DFT results

With r²SCAN, we obtain for ScSn (space group Cmcm) a formation energy of -0.7 eV per atom.